When Li3Mg2NbO6 [No. 12] is calculated with HSE, the volume is 9 Å3/atom.

When Ba2Sc8Ir5Cu3 [No. 139] is calculated with GGA-PBEsol, the volume is 20 Å3/atom.

We ran r²SCAN on KWO3 [No. 194] and found that its volume is 13 Å3/atom.

When W6TeBr3Cl7 [R32] is calculated with r2SCAN+rVV10, the volume is 27 Å3/atom.

When ordered Mg0.5Zn0.5Al2O4 [No. 51] is calculated with r²SCAN, the volume is 9 Å3/atom.

We ran r²SCAN on PrMnB4 [I4/mmm] and found that its volume is 11 Å3/atom.

When Mg2Zn [No. 147] is calculated with r²SCAN, the volume is 19 Å3/atom.

We ran r2SCAN+U on Na3WO5 [No. 14] and found that its volume is 15 Å3/atom.